Calculated properties

According to LDA, PtSi₂(110) surface (Pnnm, orthorhombic) (d_slab = 12.3 Å) has a DOS within ~0.2 eV of EF of 0.294 states/eV per atom.

At the r2SCAN level, a (010)-oriented film of Y₃FeAg (slab thickness of about 8 Å, surface indexed in the ordered cell) shows a DOS within ~0.2 eV of EF of 0.970 states/eV per atom.

According to PBEsol, Ti₃Cu₄Si₂(101̄0) surface (P6̄2m, hexagonal) (d_slab = 5.2 Å) has a DOS within ~0.2 eV of EF of 0.955 states/eV per atom.

According to r2SCAN, the (110) surface of Sc2RuZn2 (I4/mmm) (6.8 Å film) (remark: doubtful) has a DOS within ~0.2 eV of EF of 0.552 states/eV per atom.

At the r2SCAN level, a (101̄1)-oriented film of Fe₃AlGe (slab thickness of about 8 Å, indexed in the ordered cell, Al atoms nearest the surface replaced with In) shows a DOS within ~0.2 eV of EF of 0.577 states/eV per atom, a spin polarization ratio near the Fermi energy of -25.18 % and a maximum site-projected spin moment of 2.724 μB.

At the PBEsol level, the (110) surface of CrRuIrGa (F-43m) (4.2 Å film) (remark: not the ground state; doubtful) shows a DOS within ~0.2 eV of EF of 0.994 states/eV per atom.

At the r2SCAN level, a (100)-oriented film of SrCu₂As₂ (slab thickness of about 11 Å, indexed in the ordered cell, Cu atoms nearest the surface replaced with Pd) shows a DOS within ~0.2 eV of EF of 0.400 states/eV per atom.

At the HISS level, Ca₃ZrPd₄(110) surface (P4/mmm, tetragonal) (d_slab = 4.8 Å) shows a DOS within ~0.2 eV of EF of 0.428 states/eV per atom.

According to HISS, the (010) surface of Y2Hf2N3 (C2/m) (6.7 Å film) has a DOS within ~0.2 eV of EF of 0.338 states/eV per atom.

At the PBEsol level, CrB-type manganese monoboride(001) surface (d_slab = 17.6 Å) shows a DOS within ~0.2 eV of EF of 0.542 states/eV per atom, a spin polarization ratio near the Fermi energy of 10.79 % and a maximum site-projected spin moment of 2.578 μB.

At the PBEsol level, TiNbMoAl(110) surface (P4mm, tetragonal) (d_slab = 9.2 Å) shows a DOS within ~0.2 eV of EF of 0.868 states/eV per atom.

According to HSE06, the (100) surface of MgAuZn2 (I-4m2) (6.1 Å film) (remark: doubtful) has a DOS within ~0.2 eV of EF of 0.340 states/eV per atom.

According to rVV10, a 2D slab of Mn₂Ga₂Se₅ (P3̄m1, trigonal) (2-layer-thick film) (remark: not the ground state) has a DOS within ~0.2 eV of EF of 0.284 states/eV per atom and a maximum site-projected spin moment of 4.263 μB.

At the PBEsol level, AuCuSn₃(100) surface (P1̄, triclinic) (d_slab = 7.7 Å) (remark: doubtful) shows a DOS within ~0.2 eV of EF of 0.365 states/eV per atom.

At the PBEsol level, BaAu₃Si(100) surface (I4mm, tetragonal) (d_slab = 7.0 Å) shows a DOS within ~0.2 eV of EF of 0.403 states/eV per atom.

At the PBEsol level, Nb₃N₂(101̄1) surface (R3̄c, rhombohedral) (d_slab = 4.3 Å) shows a DOS within ~0.2 eV of EF of 0.423 states/eV per atom.

According to HSE06, ordered Zr₀.₅Ti₀.₅Mn₂(101̄0) surface (P3̄m1, trigonal) (d_slab = 8.3 Å) has a DOS within ~0.2 eV of EF of 0.628 states/eV per atom.

According to HSEsol, Sc₄AgZn₅ (P4/mmm, tetragonal) has a DOS within ~0.2 eV of EF of 0.435 states/eV per atom.

According to LDA, a (100)-oriented film of SrMgAg (slab thickness of about 8 Å, indexed in the ordered cell, Ag atoms nearest the surface replaced with Cu) (remark: doubtful) has a DOS within ~0.2 eV of EF of 0.572 states/eV per atom.

At the PBEsol level, the (100) surface of Mg3Ru (I4/mmm) (10.2 Å film) (remark: doubtful: the cell's symmetry or starting geometry may have kept it from a lower structure) shows a DOS within ~0.2 eV of EF of 0.750 states/eV per atom.

At the TASK level, IrRh₄Al₅(101) surface (P4/mmm, tetragonal) (d_slab = 11.7 Å) shows a DOS within ~0.2 eV of EF of 0.369 states/eV per atom.

According to HSE06, a (110)-oriented film of YSc₂Ni₃ (thickness of about 9 Å, with substitution of the outermost Sc by Hf) has a DOS within ~0.2 eV of EF of 0.559 states/eV per atom.

According to BEEF-vdW, V₃PtN(110) surface (C2/m, monoclinic) (d_slab = 10.6 Å) has a DOS within ~0.2 eV of EF of 0.907 states/eV per atom.

At the LDA level, W₆Mo (Fmmm, orthorhombic) shows a DOS within ~0.2 eV of EF of 0.514 states/eV per atom.